Computed values

PBE+D3(BJ) gives HfTiS4 [P-3m1] (-2% biaxial strain in the (0001) plane) a strain normal to the (0001) plane of 0.674 %.
PBE+D3(BJ) predicts that Re1 S4 V1 [P-6m2] (+1.5% (0001) biaxial strain) has a strain normal to the (0001) plane of -0.374 %.
PBE+D3(BJ) gives Al2SeS [P-6m2] (+0.8% biaxial strain in the (0001) plane) a strain normal to the (0001) plane of -0.401 %.
DFT (PBEsol) gives Co1 O1 Pt1 Se1 [R3m] (-0.8% (0001) biaxial strain) a strain normal to the (0001) plane of 0.426 %.
DFT (PBE) predicts that Cd2 Ge1 O6 Sn1 [R3] (+0.5% (0001) biaxial strain) has a strain normal to the (0001) plane of -0.493 %.
DFT (PBEsol) predicts that Ag2 In1 Sn1 [P3m1] (+2% (0001) biaxial strain) has a strain normal to the (0001) plane of -1.694 %.
DFT (r2SCAN) gives Cd4 S1 Se5 Zn2 [P3m1] (-1% (0001) biaxial strain) a strain normal to the (0001) plane of 0.775 %.
PBE+D3(BJ) predicts that S4 V1 W1 [P-3m1] (+1% (0001) biaxial strain) has a strain normal to the (0001) plane of -0.368 %.
DFT (PBE) predicts that Mg6ZnS7 [R-3m] (-0.75% biaxial strain in the (0001) plane) has a strain normal to the (0001) plane of 0.404 %.
rev-vdW-DF2 predicts that BN [P-6m2] (-1.5% biaxial strain in the (0001) plane) has a strain normal to the (0001) plane of -0.094 %.
DFT (PBEsol) predicts that magnesia [R-3m] (+1% (0001) biaxial strain) has a strain normal to the (0001) plane of -0.268 %.
DFT (PBEsol) gives Al1 In1 N4 Y2 [P3m1] (+1% (0001) biaxial strain) a strain normal to the (0001) plane of -1.398 %.
PBE+D3(BJ) predicts that Nb1 Se3 Te1 W1 [P3m1] (-3% (0001) biaxial strain) has a strain normal to the (0001) plane of 1.810 %.
DFT (PBEsol) gives Li1 S2 Sc1 [R-3m] (-3% (0001) biaxial strain) a strain normal to the (0001) plane of 1.755 %.
DFT (PBEsol) predicts that Al1 Ga1 N1 P1 [P3m1] (-1% (0001) biaxial strain) has a strain normal to the (0001) plane of 0.478 %.
DFT (PBEsol) gives SnGeSi3 [R3m] (+1% biaxial strain in the (0001) plane) a strain normal to the (0001) plane of -0.438 %.
DFT (PBEsol) gives Al1 Bi1 O6 Sc2 [R3] (-1% (0001) biaxial strain) a strain normal to the (0001) plane of 0.922 %.
PBE+D3(BJ) predicts that S7 Se1 W4 [P3m1] (-0.5% (0001) biaxial strain) has a strain normal to the (0001) plane of 0.166 %.
PBE+D3(BJ) gives ε-indium monoselenide (+2% (0001) biaxial strain) a strain normal to the (0001) plane of -1.692 %.
DFT (PBE) gives CrTiNbN3 [P3m1] (-1% biaxial strain in the (0001) plane) a strain normal to the (0001) plane of 0.927 %.
DFT (r2SCAN) predicts that Ga1 In1 S3 [R3c] (+3% (0001) biaxial strain) has a strain normal to the (0001) plane of -2.039 %.
PBE+D3(BJ) gives Pt1 S2 Se2 Ta1 [P-3m1] (-0.5% (0001) biaxial strain) a strain normal to the (0001) plane of 0.497 %.
DFT (PBE) predicts that Ge3 Si5 [P3m1] (-3% (0001) biaxial strain) has a strain normal to the (0001) plane of 1.006 %.
DFT (PBEsol) gives C4 Nb1 Zr3 [R-3m] (+2% (0001) biaxial strain) a strain normal to the (0001) plane of -1.198 %.
DFT (PBEsol) gives Sc3InN4 [R-3m] (-1% biaxial strain in the (0001) plane) a strain normal to the (0001) plane of 0.515 %.
PBE+D3(BJ) predicts that CdI2-type titanium ditelluride (+3% (0001) biaxial strain) has a strain normal to the (0001) plane of -1.911 %.
DFT (PBE) predicts that Al4 Ga1 Sb5 [R3m] (+1.5% (0001) biaxial strain) has a strain normal to the (0001) plane of -0.728 %.
DFT (PBE) predicts that Ge5C [P-62m] (+1% biaxial strain in the (0001) plane) has a strain normal to the (0001) plane of -0.156 %.
DFT (r2SCAN) predicts that Ca1 Pb2 [P6_3/mmc] (-2% (0001) biaxial strain) has a strain normal to the (0001) plane of 1.708 %.
DFT (PBE) predicts that α-silicon nitride (-1.5% (0001) biaxial strain) has a strain normal to the (0001) plane of 0.867 %.
DFT (PBEsol) predicts that Hf1 Mo3 W1 Zr1 [R3m] (-1.5% (0001) biaxial strain) has a strain normal to the (0001) plane of 1.511 %.
r2SCAN+D3(BJ) predicts that Mo2 Nb1 S3 Se3 [P3m1] (+2.25% (0001) biaxial strain) has a strain normal to the (0001) plane of -0.969 %.